DFT results

Calculations on TiSeS$_{4}$ (P2/m, no. 10) (ε$_{biax}$ = -3.6% in the (100) plane, all other strains zero) with HSE06+D3 yield a mean nearest-neighbour (NN) spacing of 2.390 Å, a shortest Se–X distance (X in the first shell) of 2.413 Å and a distance from selenium to the furthest atom in its first coordination sphere of 2.424 Å.
Calculations on GaRhCr$_{3}$V$_{3}$ (R3, no. 146) (cell parameters taken from V$_{3}$Mo$_{3}$RhGa) with DFT (r2SCAN) (remark: doubtful) yield a mean nearest-neighbour (NN) spacing of 2.485 Å and an average distance from the Cr site to its 14 nearest neighbors of 2.820 Å.
Calculations on Ti$_{4}$SeS$_{3}$Te$_{4}$ (Cm, no. 8) (cell parameters taken from Hf$_{4}$SeS$_{3}$Te$_{4}$) with r²SCAN+D3(BJ) yield a mean nearest-neighbour (NN) spacing of 2.526 Å and an average distance from the Ti site to its 6 nearest neighbors of 2.665 Å.
Calculations on PdFeSb (P4/nmm, no. 129) (↑↓↑↓ spin order) with DFT (PBEsol) yield a mean nearest-neighbour (NN) spacing of 2.694 Å.
With DFT (r2SCAN), we obtain for AlTaK$_{2}$O$_{6}$ (Fm$\bar{3}$m, no. 225) (under uniaxial strain of -4.5% in the [001] direction, other dimensions fixed) a mean nearest-neighbour (NN) spacing of 2.040 Å, a shortest K–X distance (X in the first shell) of 2.700 Å and a distance from potassium to the furthest atom in its first coordination sphere of 2.762 Å.
Calculations on CaCoS2O8 (C2/m) (spins 120° spiral) with DFT (PBEsol) yield a mean nearest-neighbour (NN) spacing of 1.595 Å.
With rev-vdW-DF2, we obtain for Ge$_{4}$SSe$_{2}$Te (Pm, no. 6) (under +4.5% shear between [010] and [100]) a mean nearest-neighbour (NN) spacing of 2.552 Å, a shortest S–X distance (X in the first shell) of 2.422 Å and a distance from sulfur to the furthest atom in its first coordination sphere of 2.542 Å.
With DFT (r2SCAN), we obtain for InAg$_{4}$Ba$_{2}$Ge$_{3}$ (P$\bar{4}$m2, no. 115) (cell parameters taken from Ba$_{2}$Ag$_{4}$InSn$_{3}$) a mean nearest-neighbour (NN) spacing of 2.976 Å and an average Ge-site bond length (first coordination sphere) of 2.813 Å.